Formula	Space group	System	Method	Remark	Result	lab value
ordered Ge0.3Si0.7	Cm, monoclinic	-1.2% strain applied along the [100] axis	PBE	-	hole effective mass mh* harmonically averaged over directions 0.174 mₑ; elastic strain energy 1.560 meV/atom; uniaxial stress (+ tensile, − compressive) -1.895 GPa	-
SnGe2SiO8	Immm, orthorhombic	+3% strain applied along the [001] axis	PBEsol	-	unit-cell parameter a 5.800 angstrom; b 6.280 angstrom; unit cell dimension c 6.579 angstrom; calculated density 5.821 g/cm³; average nearest-neighbor distance 1.850 angstrom; shortest Si–neighbor distance in the first coordination shell 1.757 angstrom	-
BaTiO3	Amm2, orthorhombic	+2% equibiaxial strain in (100)	PBEsol	-	elastic strain energy 4.503 meV/atom; half-trace of the in-plane stress tensor (compression negative) 2.817 GPa	-
InSbSeTe2	-	two-dimensional structure, both in-plane lattice constants changed by +1.5%	PBE	-	hole effective mass mh* harmonically averaged over directions 1.109 mₑ; elastic strain energy 3.061 meV/atom; average in-plane stress (tensile positive) 1.055 N/m	-
Sn2GeSi3N8	Pm	-	PBEsol	-	average volume per atom 12.5 Å^3/atom	-
ordered Hf0.5Ti0.5Cl4	P2, monoclinic	-	PBE+D3(BJ)	doubtful	electron effective mass m* 4.83 mₑ	-
SrTiNi2Bi2	R3m, rhombohedral	-0.8% equibiaxial strain in (0001)	PBEsol	-	average volume per atom 21.8 Å^3/atom	-
ZrTiGe4O12	C2, monoclinic	-	PBE+rVV10L	-	theoretical lowest direct bandgap 3.241 eV	-
ScInO3	R3c, rhombohedral	-	RPBE	-	electron effective mass m* 0.40 mₑ	-
zinc-blende LiBr	-	-	PBEsol	-	shear modulus (VRH average) 6.15 GPa; modulus of elasticity (Hill average) 16.81 GPa; c11 25.36 GPa; c12 18.58 GPa; c44 9.17 GPa	LiBr (NaCl structure, Fm-3m): Young's modulus = 37.67 GPa (polycrystal, 298 K, Voigt-Reuss-Hill average of single-crystal constants, from single-crystal elastic constants); LiBr (rock salt, Fm-3m): shear modulus = 14.7 GPa (300 K, Hill average of single-crystal elastic constants, ultrasonic pulse)
Fe7Co4Pd3	P4/mmm, tetragonal	using the Fe7Co4Ni3 cell parameters	PBE	-	average nearest-neighbor distance 2.463 angstrom; avg. NN distance at the Pd site (12 neighbors) 2.636 angstrom	-
Fe4PtNi5	P2/m	-	SevenNet-0 (machine-learned potential)	-	shear modulus (VRH average) 49.81 GPa; modulus of elasticity (Hill average) 137.1 GPa; Hill-averaged Poisson ratio 0.376; longitudinal sound velocity vl (polycrystalline) 4.988 km s⁻¹; transverse elastic wave velocity in the polycrystal 2.222 km s⁻¹; Debye temperature ΘD from the average sound velocity 328.6 K	-
NbVN2	P3m1, trigonal	uniaxial ε_[1-100] = +2%, ε⊥ = 0	PBE	-	average nearest-neighbor distance 1.920 angstrom; shortest V–neighbor distance in the first coordination shell 1.853 angstrom; maximum distance from V to its first-shell neighbors 1.956 angstrom	-
Nb3V3S8	Pm, monoclinic	+1.2% equibiaxial strain in (100)	PBEsol	-	unit-cell parameter a 9.218 angstrom; b 3.314 angstrom; unit cell dimension c 9.390 angstrom; calculated density 4.617 g/cm³; average nearest-neighbor distance 2.385 angstrom; shortest S–neighbor distance in the first coordination shell 2.348 angstrom	-
Ba2ZrMoO6	Fm-3m, cubic	-2.4% strain applied along the [111] axis	PBEsol	-	unit-cell parameter a 8.185 angstrom; calculated density 6.761 g/cm³; average nearest-neighbor distance 2.177 angstrom; shortest Zr–neighbor distance in the first coordination shell 2.097 angstrom; maximum distance from Zr to its first-shell neighbors 2.097 angstrom; average transverse strain 0.738 %	-
Sr2FeBiO6	P4/mmm, tetragonal	-	r2SCAN	-	magnetization M 0.45 Bohr magnetons per atom	-
luzonite-type In0.25Ga0.75As	-	-1.2% equibiaxial strain in (001)	HSE06+D3(BJ)-ATM	-	theoretical lowest direct bandgap 1.022 eV	In0.25Ga0.75As (alloy, F-43m): band gap = 1.18 eV (film, strained on GaAs, optical measurement)
ordered Al0.5Ga0.5F3	R-3, rhombohedral	+0.75% equibiaxial strain in (0001)	PBE	-	elastic strain energy -0.153 meV/atom; half-trace of the in-plane stress tensor (compression negative) 0.408 GPa	-
Ga4AlPAs4	R3m, rhombohedral	+2% equibiaxial strain in (0001)	PBEsol	-	average volume per atom 22.9 Å^3/atom	-
AuO2	Cmcm, orthorhombic	+3% equibiaxial strain in (001)	LDA	doubtful: it relaxed to a cell whose proportions differ from the given one's by over 8%	average volume per atom 12.0 Å^3/atom	-
TiMoNb3Ru5	Pm, monoclinic	uniaxial ε_[100] = +3%, ε⊥ = 0	MACE-MPA-0 (machine-learned potential)	-	elastic strain energy 13.21 meV/atom; uniaxial stress (+ tensile, − compressive) 8.610 GPa	-
ScGa2Y3N6	Cm	-	PBEsol	-	lowest optical-branch frequency at the BZ center (negative for an imaginary mode) 95.73 cm-1; average high-frequency dielectric constant 6.827	-
PdAu	R-3m, rhombohedral	ε_biax = +3.6% in the (10-10) plane, all other strains zero	PBE	-	avg. Fermi velocity vF 4.765 10⁵ m/s; elastic strain energy 40.94 meV/atom; half-trace of the in-plane stress tensor (compression negative) 9.887 GPa	-
InP	-	+1% equibiaxial strain in (001)	PBE+D4	-	theoretical lowest direct bandgap 0.517 eV	unstrained InP (F-43m): band gap = 1.34 eV (298 K)